First-principles data

When Sc2GeTe4 (P-1) is calculated with DFT-PBEsol (remark: doubtful: it relaxed to a cell whose proportions differ from the given one's by over 8%), the V/N is 28.6 Å³/atom.

We ran DFT-PBEsol on RbYTl2I6 (R3) and found that its V/N is 46.2 Å³/atom.

We ran DFT-r2SCAN on B4P2AsSb (P-4m2) and found that its theoretical maximum gap around the Fermi energy is 0.822 eV and its theoretical HOMO-LUMO gap is 0.822 eV.

We ran r²SCAN+SOC on MgLaSn (I4/mmm) (remark: doubtful: it includes the strain energy of another functional's geometry) and found that its formation energy is -0.71 eV/atom.

When the point defect Ca_Zr in cubic trizirconium tetranitride (1 in 12) is calculated with WC, the theoretical maximum gap around the Fermi energy is 0.859 eV and the theoretical HOMO-LUMO gap is 0.000 eV. In the lab, undoped Zr3N4 (cubic Th3P4 type, I-43d) shows a band gap of 1.6 eV (direct; spectroscopy combined with theory, soft X-ray spectroscopy).

We ran DFT-r2SCAN on the neutral point defect V_Si (site 2 of 5) in GeSi5 (Cc) (72-atom cell) and found that its average outward displacement of the defect's nearest neighbors is -0.147 Å and its maximum host-atom displacement is 0.220 Å.

When the (110) surface plane of VAgAl2 (P4/mmm) (3.9 Å film) is calculated with DFT-HSE06 (remark: doubtful: it includes the strain energy of another functional's geometry), the surface energy is 1.49 J m-2.

When VSnGe (P3212) is calculated with DFT-r2SCAN, the formation energy is 0.07 eV/atom.

We ran DFT-r2SCAN on the (0001) surface plane of Fe6Co (R-3m) (17.0 Å film) and found that its net spin moment is 2.53 μB/atom.

We ran rVV10 on HfTaS3Se (Pm) and found that its min. optical phonon freq. at Γ (imag. as negative) is 69.42 cm^-1.

When the (110) surface plane of Mg5ZnGa4 (P4/mmm) (9.3 Å film) is calculated with HISS, the density of states within about 0.2 eV of the Fermi energy is 0.323 states/eV per atom.

We ran DFT-r2SCAN on the point defect Fe_Co in CoPd3Ni4 (C2/m) (1 in 4) and found that its density of states within about 0.4 eV of the Fermi energy is 0.973 states/eV per atom, its spin polarization ratio near the Fermi energy is -69.75 %, its total magnetization of the cell is 25.94 μ_B and its largest single-site spin moment (m_max) is 3.317 μ_B.